| Crystal | Symmetry | System | Method | Density of electronic states g(E) within roughly 0.4 eV on either side of the Fermi level [states/eV per atom] |
|---|---|---|---|---|
| platinum iridium silicide PtIrSi2 | Pmn2_1, no. 31 | (100) surface, 7.1 Å film | PBEsol | 0.439 |